DFT results

hybrid DFT (HSE06) run on C13H13N5O (P-1) finished: computed band gap = 4.25 eV
r2SCAN shifted to the HSE06 gap run on Eu₇H₁₂Cl₂ (#174) finished: refractive index at 589 nm (across c) = 2.72, refractive index at 589 nm (along c) = 2.67
DFT (r2SCAN) run on Hf2Rh6B (Fm-3m) finished: elastic constant (C11) = 379 GPa, elastic constant (C12) = 179 GPa, elastic constant (C44) = 130 GPa
r2SCAN+rVV10 run on Ba₄AsSBr₂ (#10) finished: permittivity at 633 nm (ε1) = 4.1, permittivity at 633 nm (ε2) = 0.58
DFT (r2SCAN) run on Zr₂CoCu (#225) finished: volume = 17.0 Å³ per atom
r2SCAN+rVV10 run on C₁₅H₁₂N₂O₂S (#4) finished: electrons per atom (filled shells, C 2p) = 2.7, band centre from the valence band top (filled shells, C 2p) = -5.24 eV, electrons per atom (filled shells, H 1s) = 0.7, band centre from the valence band top (filled shells, H 1s) = -5.98 eV, electrons per atom (filled shells, O 2p) = 4.4, band centre from the valence band top (filled shells, O 2p) = -3.97 eV
DFT (r2SCAN) run on Cr₃Mn₅ (#65) finished: mean Bader charge (Cr) = 0.13 e, mean Bader charge (Mn) = -0.08 e
r2SCAN+rVV10 run on C14H14B2N2NiO8S4 (P-1) finished: mean Bader basin volume (N) = 13.1 Å³, mean Bader basin volume (H) = 4.2 Å³, mean Bader basin volume (Ni) = 11.5 Å³, mean Bader basin volume (B) = 2.0 Å³, mean Bader basin volume (C) = 9.6 Å³, mean Bader basin volume (O) = 18.2 Å³